First-principles data

According to DFT-LDA, CaMn2Pb2 (I4/mmm) (spins ferromagnetic) has a magnetic moment of 1.4 Bohr magnetons per atom.

At the WC level, MnRb2Te2 (No. 72) shows a magnetic moment of 1.0 Bohr magnetons per atom.